Simulation summary

## HfMoN2 (Imm2)
PBE results
a: 2.996 angstrom
cell length b: 11.57 angstrom
unit cell dimension c: 5.085 angstrom
volumetric mass density: 11.39 g/cm^3
mean nearest-neighbour (NN) spacing: 2.211 angstrom

## Mg6CdZnO8 (P4/mmm), -0.75% biaxial strain in the (001) plane
PBE results
a: 4.331 angstrom
unit cell dimension c: 8.735 angstrom
volumetric mass density: 4.577 g/cm^3
mean nearest-neighbour (NN) spacing: 2.124 angstrom
minimum distance from O to its nearest neighbors: 2.032 angstrom
distance from oxygen to the furthest atom in its first coordination sphere: 2.335 angstrom

## Sr₃Ni₈Sn₄ (P6₃mc, No. 186)
PBE results
a: 9.115 angstrom
unit cell dimension c: 7.696 angstrom

## NiZnTi₂O₆ (R3, No. 146), -3% uniaxial strain along [1-100]
PBEsol results
a: 4.939 angstrom
unit cell dimension c: 13.82 angstrom
volumetric mass density: 5.279 g/cm^3
mean nearest-neighbour (NN) spacing: 1.892 angstrom
minimum distance from Zn to its nearest neighbors: 1.996 angstrom
distance from zinc to the furthest atom in its first coordination sphere: 2.236 angstrom